Q: What does r²SCAN give for Al2Mg3 (space group P4_132, cubic)?
A: The formation energy is -0.02 eV/atom.

Task: estimate the r²SCAN result for In3PdY (space group Pnma, orthorhombic).
Answer: formation energy -0.60 eV/atom

Task: estimate the r²SCAN result for C12In7La21Mn8 (space group Fm-3m, cubic).
Answer: formation energy -0.39 eV/atom

Task: estimate the r²SCAN result for Am2Mn3S12Sb4 (space group C2/m, monoclinic).
Answer: formation energy -0.93 eV/atom